Simulation summary

With r2SCAN, we obtain for an In atom (bonded to 5 O; 3.52 Å from the defect) at interstitial H (charge -1; as H on metal; nearest metals Zn at 1.6 Å, Zn at 2.6 Å, Ga at 2.7 Å, Zn at 3.1 Å and In at 3.1 Å) in low-density a-InGaZnO4 model with ρ = 5.24 g·cm⁻³ (remark: such values missed their lab check, which had only other elements; a learned potential made the glass; usually not the lowest form at this charge) a ¹¹⁵In NMR quadrupolar coupling parameter C_Q of 210 MHz and a η (EFG) of 0.68.